* amorphous InGaZnO4 (cooled at 3 K/ps), Zn atom (neighbours O at 1.93, 1.95 and 2.10 Å; H at 1.60 Å; nearest metal Ga at 2.78 Å; 1.6 Å from the defect) at interstitial H (charge -1; as H on metal; nearest metals Zn at 1.6 Å, Ga at 2.0 Å, Zn at 2.2 Å, Zn at 2.8 Å and Ga at 2.9 Å): LAK ΔSCF on r2SCAN geometries (remark: not checked against measurements; a learned potential made the glass; usually not the lowest form at this charge; without the cell's charged background, about 0.2 eV higher per unit of positive charge) XPS chemical shift ΔEb of the Zn 2p level relative to its mean in the defect-free film 0.21 eV
* erbium-doped HfO2, monoclinic P21/c polymorph, 12.5% cation-site substitution, 3.12% of O sites vacant as compensation, zero external stress, random alloy modelled by one Hf28Er4O62 SQS: PBEsol (remark: not checked against measurements) tr(ε∞)/3 4.82
* beta-silicon nitride, B replacing Si complexed with C replacing N (BSi–CN), defect charge +1, S = 1/2, N position (3 × Si, d_avg = 1.73 Å), ~C1 point symmetry: HSE06 total net spin on boron atoms 0.01 electrons, total net spin on carbon atoms 0.75 electrons, total net spin on nitrogen atoms 0.18 electrons, total net spin on silicon atoms 0.06 electrons
* gaseous AlCl2(OPh)⁺, doublet, cation of: dichloro(phenoxo)aluminium: ωB97X-D3(BJ) Hirshfeld charge of the aluminum atom 0.68 e, lowest Cl Hirshfeld atomic charge -0.12 e, most positive Hirshfeld charge on a single Cl atom -0.11 e, Hirshfeld charge on the phenoxo ligand 0.56 e, Al Hirshfeld spin population 0.02, Hirshfeld spin population per Cl atom 0.00
* bare Ru(0001) versus AlN(0001), with NH2 on three in four of the top Al atoms and NH3 on the rest, initial uptake of bis(ethylcyclopentadienyl)ruthenium after the inhibitor butylphosphonic acid (100 Pa; a full layer wherever it stays), precursor at 10 Pa: transition-state theory on optB88-vdW//r2SCAN+rVV10 (no better than guessing on published processes) (remark: r2SCAN+rVV10 missed its lab check on sticking probabilities; first steps on ideal surfaces, not a film's selectivity; this approach missed its lab check on selectivity; uptake on AlN may be too low; uptake on Ru(0001) may be too low) log10 of the ratio of the uptake rate on Ru(0001) to that on AlN at 150 °C -49.9, log10 of the ratio of the uptake rate on Ru(0001) to that on AlN at 250 °C -40.6
* otherwise uncovered silicon (001) surface with 2×1 periodicity, reaction PH* → P* + H* (decomposition of an adsorbed fragment; the group's H moves to a surface Si atom that is two bonds from its site) bridging the two atoms of one dimer (Si and Si), A = 2.36 nm² per surface cell: transition-state theory on rev-vdW-DF2//r2SCAN+rVV10 (remark: r2SCAN+rVV10 missed its lab check on barriers; the path was followed in a higher electronic state) log k (base 10, s⁻¹), 400 °C 6.9, log k (base 10, s⁻¹), 600 °C 8.3, log k (base 10, s⁻¹), 800 °C 9.1, log k (base 10, s⁻¹), 1000 °C 9.7
* (101) surface of α-cristobalite SiO2 with a single-silanol density of 4.9 nm⁻², B atom (in C6H19BHfN3O2; bonded to 2 O, and to O of the surface) of the adsorbed product of the step B-O-H* + Hf(NMe2)4 → B-O-Hf(NMe2)3* + HNMe2 (earlier: BCl3 binds at O-H and loses Cl as HCl, then H2O replaces the grafted group's Cl with OH, releasing HCl (twice)), at a coverage of 0.61/nm²: r2SCAN ΔSCF on r2SCAN+rVV10 geometries (remark: not checked against measurements; the product may have lower forms; less sure, as electrons probably drifted into a level that the hole pulls down) XPS chemical shift of B 1s vs. B bonded to 3 Cl in BCl3(g) -1.69 eV, screening contribution to the B 1s binding energy shift with respect to B bound to 3 Cl atoms in gaseous BCl3 -0.06 eV
* polar orthorhombic (Pca21) Hf0.5Zr0.5O2 with Mg on 3.12% of the cation sites and compensating vacancies on 1.56% of the O sites, (001) film at -1% biaxial strain, one quasi-random Zr16Hf15MgO63 cell: r2SCAN+rVV10 (remark: not checked against measurements) mean static dielectric constant at fixed strain 22.1, out-of-plane static dielectric constant at fixed strain 24.2, tr(ε∞)/3 4.83, static relative permittivity εr along the long axis a at constant strain 19.2, clamped static relative permittivity along b 23.0, εcc(0) at fixed strain, c being the polar axis 24.2
* Ti(N(CH3)2)2(NH2)Cl adsorbed on N/Ti-terminated TiN(100): rev-vdW-DF2 smallest bond length between Ti of the adsorbate and N of the surface 1.93 angstrom, minimum Ti(ads)-Ti(surf) bond distance 2.94 angstrom, smallest bond length between N of the adsorbate and Ti of the surface 2.21 angstrom, smallest bond length between Cl of the adsorbate and Ti of the surface 2.58 angstrom, d_max(Ti-N) within the adsorbate 2.19 angstrom, d_max(C-N) within the adsorbate 1.48 angstrom
* the aqueous cleavage of the Si-C bond of Si(CH2SiH3)(OH)2-CH2SiH3 (a cluster model of SiC or SiCO) by HF2⁻, 3 further explicit waters, etchant at 1 mol/L, associative path: LC-ωPBE-D3(BJ)/SMD//B3LYP-D4 (remark: this method missed its lab check) free energy of the pre-reaction complex with respect to the isolated reactants at 25 °C 16.9 kJ mol⁻¹, relative Gibbs energy of TS1 (Si-F formation, 25 °C, separated reactants taken as zero) 76.4 kJ mol⁻¹, G_rel of the intermediate (adduct, 25 °C, separated reactants as reference) 56.2 kJ mol⁻¹, Gibbs free energy of TS2 (Si–C bond cleavage with 3 H transfers) relative to the separated reactants at 25 °C 167.9 kJ mol⁻¹, Gibbs free energy change from the separated reactants to the product complex at 25 °C -76.2 kJ mol⁻¹
* *COH → *CO + *H on Al3Ta(110) (Al-terminated): harmonic transition-state theory on r2SCAN+rVV10//rev-vdW-DF2 (remark: the same calculation in rev-vdW-DF2 missed its lab check on barriers; a lower minimum than the products' lies just after the saddle) log₁₀(k_−1/s⁻¹), reverse step, per site with θ = 1 for each reacting adsorbate, T = 300 °C 0.8
* gaseous Mo(CO)2, name: dicarbonylmolybdenum: B2GP-PLYP-D3(BJ)//ωB97X-D3(BJ) (remark: not checked against measurements; a ground state's spin is unsure) EA_v 1.16 eV, electron affinity E(optimized neutral) − E(optimized anion) 1.35 eV
* amorphous TiO2 with 4.1 OH/nm², reaction O-H* + Hf(NMe2)4 → O-Hf(NMe2)3* + HNMe2 (Hf(NMe2)4 = tetrakis(dimethylamido)hafnium) at a full inhibitor layer of aniline (bound by aniline + OH* → C6H6N* + H2O; 2.7 per nm²), less one molecule per cell,, A = 1.46 nm² per cell: HSE06-D3(BJ)//r2SCAN+rVV10 (remark: not checked against measurements; one patch of a glass that a learned potential made; the separated products may be too high) overall reaction energy, separated reactants to separated products -2.17 eV
* calcium disilicide (CaSi2) (R-3m), Ca vacancy (VCa): RPBE + dilute-defect thermodynamics (remark: the same calculation in r2SCAN missed its lab check on diffusion in compounds) apparent defect formation energy at 300 °C, stoichiometric composition 0.81 eV, apparent defect formation energy at 300 °C, 0.2 at.% excess Ca 2.44 eV, apparent defect formation energy at 300 °C, 0.2 at.% excess Si 0.00 eV
* bare Ir(111), Hf atom (in C6H18HfN3; bonded to 3 N, and to 3 Ir of the surface) of the adsorbed product of the step Hf(NMe2)4 → Hf(NMe2)3* + NMe2*, coverage 0.98 per nm²: r2SCAN+rVV10 (remark: the product may have lower forms) minimum Hf–N bond length 2.05 angstrom, longest Hf–N bond length 2.13 angstrom, min. Hf-Ir bond length (to surface) 2.58 angstrom, longest Hf–Ir bond length to the surface 2.84 angstrom, vertical distance above the highest heavy atom of the adsorbate-free surface 2.3 angstrom
* gas-phase protolysis WOCl4 + (CH3)2NNH2 → WO(CH3N(CH3)NH)Cl3 + HCl: r2SCAN-D4//ωB97X-D3(BJ) (remark: the same calculation in ωB97M-V missed its lab check on transition metals' reaction enthalpies) enthalpy of reaction at 298 K -33.3 kJ mol⁻¹
* H-covered Si(001)-2×1, reaction Cl(g) + H* → HCl(g) (abstraction by a radical) at a surface Ge atom next to Si, 2.36 nm² cell: r2SCAN+rVV10 (remark: this method missed its lab check on barriers; no saddle was found) forward barrier from the beginning of the reaction path 0.00 eV, Ea,overall incl. desorption (largest energy increase from any state to a later one) 0.22 eV
* a free-standing (001) film of 4 cation layers cut from tetragonal (P42/nmc) ZrO2, indexed on a 3.6 × 3.6 × 5.2 Å cell, with 2 × (O replaced by 2 F) on each face per 26 Å² cell: r2SCAN+rVV10 (remark: not checked against measurements; the film left that phase as it relaxed, and what it became depends on the search) half the slab's total excess 2D stress along the 5.08 Å lattice vector (tensile positive) -0.78 N/m, excess in-plane normal force per unit width per face perpendicular to the 5.08 Å cell edge (positive in tension) -5.93 N/m, magnitude of the excess shear force per unit length per face along the 5.08 Å cell edge 0.01 N/m
* Ru(cyclo[C(CHCH3)CHCHCHCH])(dmpd) adsorbed on Ru(0001), dmpd: 2,4-dimethylpentadienyl: rev-vdW-DF2 Bader charge on the adsorbate (net) -0.90 e, Δφ on adsorption at 1.59 nm² per adsorbate -1.26 eV, maximum harmonic vibrational wavenumber of the adsorbate 3080 cm-1
* amorphous Al2O3 with 7.2 OH/nm², reaction O-H* + SiMe3Cl → O-SiMe3* + HCl (SiMe3Cl = chlorotrimethylsilane), A = 1.11 nm² per cell: rev-vdW-DF2//r2SCAN+rVV10 (remark: r2SCAN+rVV10 missed its lab check on barriers; a lower path may exist; one patch of a glass that a learned potential made; other bonds change too; the slab has a lower form) activation barrier from the adsorbed state 0.49 eV, transition-state level, with the zero of energy at the separated reactants -0.17 eV, highest energy barrier from a minimum lying on the path itself 0.63 eV
* the reaction AlH3(N(CH3)3)* → AlH3* + N(CH3)3* on Al-terminated θ-CuAl2(001) precovered with 21.9 Cu per nm², 1.46 nm² cell: optB88-vdW//rev-vdW-DF2 (remark: the same calculation in rev-vdW-DF2 missed its lab check on clean surfaces' barriers; the surface itself rearranges; the layer rearranges into a lower form than its reference; an adsorbed state may be short-lived; it may split as it lands; the layer has a lower arrangement that the search missed; the barrier may be far too high, as the path may not begin at the reactant's lowest pose; counts from the reactant's rearranged layer; the top may be too high, as its layer is in a higher form than the reactant's; the layer is metastable) Ea from the adsorbed reactant 1.46 eV
* Cl at the Σ5 (001) twist grain boundary in fcc Cu, one solute atom per 0.64 nm²: r2SCAN (remark: not checked against measurements) solute energy at the fracture surface, left in place after cleavage, relative to substitutional solution in bulk Cu (negative = segregates) -3.64 eV
* adsorbate-free C54-TiSi2(001) with respect to amorphous HfO2 with 6.7 surface OH groups/nm², initial uptake of tetrakis(dimethylamido)hafnium after the inhibitor pyridine (100 Pa; a layer with a one-molecule gap in each cell wherever it stays), precursor gas at 10 Pa: transition-state theory on optB88-vdW//r2SCAN+rVV10 (no better than guessing on published processes) (remark: r2SCAN+rVV10 missed its lab check on sticking probabilities; first steps on ideal surfaces, not a film's selectivity; one patch of a glass that a learned potential made; the slab has a lower form; this approach missed its lab check on selectivity; uptake on TiSi2(001) is rough) base-10 logarithm of the TiSi2(001)-to-HfO2 uptake rate ratio at 150 °C -19.6, base-10 logarithm of the TiSi2(001)-to-HfO2 uptake rate ratio at 250 °C -18.0, base-10 logarithm of the TiSi2(001)-to-HfO2 uptake rate ratio at 350 °C -16.9
* clean W(110), reaction HfCp(NMe2)3 → C11H22HfN3* + H* (by C-H scission; HfCp(NMe2)3 = (cyclopentadienyl)tris(dimethylamido)hafnium) at a full inhibitor layer of acetylacetone (enol) (bound by Hacac → C5H7O2* + ½ H2; 2.7 per nm²), A = 1.48 nm² per cell: rev-vdW-DF2//r2SCAN+rVV10 (remark: not checked against measurements; a product has no bond to the surface, and might desorb) ΔE_rxn (separated reactants → adsorbed products) 0.52 eV